Simulation summary

| compound | case | functional | remark | result |
|---|---|---|---|---|
| rock-salt MgO | complex formed by a missing Mg atom and Mg-site Ti, charge +1, spin 1/2, about Cs symmetry, nucleus: O with 5 Mg at 2.01 to 2.07 Å, 3.06 Å from the atom with the most spin, mean of 2 alike | HSE06 | HSE06, which gave the structure, may spread the hole too far | ¹⁷O Fermi contact term -3.75 MHz; A_dip(¹⁷O) (A∥ = A_iso + 2A_dip) -5.73 MHz; ¹⁷O quadrupole coupling constant 1.09 MHz; quadrupole asymmetry parameter 0.47; Voronoi spin population of the atom 0.033 electrons; s-projected spin magnetization within the atom's PAW sphere 0.001 electrons |
| fluorinated monoclinic HfO₂(-111) with a surface F density of 18.3 × 10¹⁴ cm⁻² | surface F atom (bonded to Hf, and to Mg of the adsorbate; 0.1 Å above the adsorbate-free surface's top heavy atom) beside intact adsorbed MgCp2, 0.76 nm⁻² coverage | r²SCAN ΔSCF on r²SCAN+rVV10 geometries | its lab check passed, but had no case like this; the surface is metastable, as it has a lower form; partly dissociated, with a bond stretched by over 18%; a bond of the surface opens | F 1s binding energy (referenced to the vacuum level of the adsorbate-free surface, calibrated to one measured line) 692.67 eV |